Computed values

crystal; space group; method; result
Cs3PbHg2F9; P-3m1, #164; DFT (r2SCAN); "hole mass (in the ab plane) 0.80 m_e; hole mass (along c) 0.84 m_e"
U2Se3S; C2/m, #12; r²SCAN+rVV10; band centre from the valence band top (filled shells, S 3p) -3.75 eV